{"compound": "underdense amorphous InGaZnO4 of density 5.24 g/cm³", "system": "Zn atom (bonded to 4 O; to 5 O without the defect; 2.46 Å from the defect) at an O vacancy (charge 0; the missing O was bonded to 1 In, 1 Ga and 2 Zn; nearest metals Ga at 1.5 Å, In at 1.9 Å, Zn at 2.4 Å, Zn at 2.5 Å and Zn at 3.6 Å)", "method": "DFT (r2SCAN)", "remark": "such values missed their lab check; a learned potential made the glass", "⁶⁷Zn NMR quadrupolar coupling parameter C_Q [MHz]": -7.9, "electric field gradient asymmetry parameter": 0.77}
{"compound": "a-Al2O3 (7.2 OH/nm²)", "system": "Mo(CO)6 adsorbed on a full inhibitor layer of benzotriazole (bound by benzotriazole + OH* → C6H4N3* + H2O; 3.6 per nm²), less one molecule per cell,, lateral cell area 1.11 nm², under 10 Pa of gas", "method": "transition-state theory on optB88-vdW//r2SCAN+rVV10", "remark": "not checked against measurements; one patch of a glass that a learned potential made; the slab has a lower form; with estimated vibrations", "common logarithm of the fraction of sites occupied by the intact molecule at equilibrium at 250 °C, disregarding reactions": -4.7}